Computed values

At the r²SCAN level, La4MgCo (F-43m) shows a stiffness coefficient c$_{11}$ of 48.7 GPa, a stiffness coefficient c$_{12}$ of 35.5 GPa and a stiffness coefficient c$_{44}$ of 16.4 GPa.

At the r2SCAN+rVV10 level, C$_5$H$_4$O$_2$N$_2$ (P2$_1$/m, #11) shows a stiffness coefficient c$_{11}$ of 40.2 GPa, a stiffness coefficient c$_{12}$ of 0.6 GPa, a stiffness coefficient c$_{13}$ of 26.6 GPa, a stiffness coefficient c$_{22}$ of 26.2 GPa, a stiffness coefficient c$_{23}$ of 0.7 GPa and a stiffness coefficient c$_{33}$ of 130 GPa.

At the r²SCAN level, Ir$_2$Ru$_3$V$_3$ (Pmmm, #47) shows a stiffness coefficient c$_{11}$ of 397 GPa, a stiffness coefficient c$_{12}$ of 258 GPa, a stiffness coefficient c$_{13}$ of 222 GPa, a stiffness coefficient c$_{22}$ of 400 GPa, a stiffness coefficient c$_{23}$ of 227 GPa and a stiffness coefficient c$_{33}$ of 415 GPa.

According to r²SCAN, BaF$_2$ (P-62m, #189) has a stiffness coefficient c$_{11}$ of 108 GPa, a stiffness coefficient c$_{12}$ of 54.9 GPa, a stiffness coefficient c$_{13}$ of 46.5 GPa, a stiffness coefficient c$_{33}$ of 106 GPa and a stiffness coefficient c$_{44}$ of 26.9 GPa.

At the r2SCAN+U level, CoBiF$_6$ (P-1, #2) shows a stiffness coefficient c$_{44}$ of 37.4 GPa, a stiffness coefficient c$_{55}$ of 33.7 GPa, a stiffness coefficient c$_{66}$ of 19.5 GPa, a stiffness coefficient c$_{14}$ of -15.6 GPa, a stiffness coefficient c$_{15}$ of 10.9 GPa and a stiffness coefficient c$_{16}$ of 1.6 GPa.

According to r²SCAN, Sc2In3 (Fdd2) has a stiffness coefficient c$_{11}$ of 132 GPa, a stiffness coefficient c$_{12}$ of 34.5 GPa, a stiffness coefficient c$_{13}$ of 46.7 GPa, a stiffness coefficient c$_{22}$ of 133 GPa, a stiffness coefficient c$_{23}$ of 45.2 GPa and a stiffness coefficient c$_{33}$ of 114 GPa.

According to r²SCAN, Al$_4$C$_2$SeS (I-4, #82) has a stiffness coefficient c$_{11}$ of 181 GPa, a stiffness coefficient c$_{12}$ of 78.3 GPa, a stiffness coefficient c$_{13}$ of 87.0 GPa, a stiffness coefficient c$_{33}$ of 171 GPa, a stiffness coefficient c$_{44}$ of 99.8 GPa and a stiffness coefficient c$_{66}$ of 86.6 GPa.

According to r²SCAN, LaMnFeP2 (I-4m2) has a stiffness coefficient c$_{11}$ of 172 GPa, a stiffness coefficient c$_{12}$ of 45.2 GPa, a stiffness coefficient c$_{13}$ of 59.2 GPa, a stiffness coefficient c$_{33}$ of 88.7 GPa, a stiffness coefficient c$_{44}$ of 50.2 GPa and a stiffness coefficient c$_{66}$ of 63.9 GPa.